Computed values

compound & space group & theory & remark & effective mass of electrons [m₀] \\
\hline
zinc vanadium oxide (ZnVO$_3$) & P-1 & MS1 & doubtful & 3.99 \\
Mg6S5Se & C2/m & r2SCAN+D3(BJ) & doubtful & 0.34 \\
tin platinum oxide (SnPtO$_4$) & C2/m & rVV10 & doubtful & 2.34 \\
Bi2I5Br & P1 & r²SCAN & - & 0.63 \\
Pb$_4$SnSe$_2$STe$_2$ & Amm2 & r²SCAN & - & 0.43 \\
ordered LiBa$_{0.5}$Sr$_{0.5}$Sb & P-3m1 & HSE & - & 0.37 \\
potassium lithium tin telluride (K$_2$Li$_2$SnTe$_4$) & Fmm2 & GGA-PBEsol & - & 0.41 \\
Hf4ZrSe10 & C2/m & r2SCAN+D3(BJ) & doubtful & 0.50 \\